Calculated properties

EV93 predicts that Cs₂SnBrCl₃I₂ (space group Aem2) has a hole conductivity effective mass (directional harmonic mean) of 1.079 mₑ.